compound  symmetry  case  theory  remark  result
PbSe2O5 (lead diselenite)  P2_1/c, No. 14  -  GGA-PBE  -  calculated min. direct gap 2.446 eV
WTiS3Se  P3m1, No. 156  -  GGA-PBEsol  doubtful: it includes the strain energy of another functional's geometry  ΔE_f -0.92 eV atom⁻¹
Sn4S7Se  P3m1  -1.2% biaxial strain in the (0001) plane  PET-MAD-S 1.6+D3(BJ) (machine-learned potential)  -  atomic volume 22.9 Å3/atom
α-quartz silica  P3_221, No. 154  -1% biaxial strain in the (0001) plane  PBE+D4  doubtful: the differences between the cells may be largely numerical noise or rounding  harmonic mean of the directional hole effective masses 3.284 m0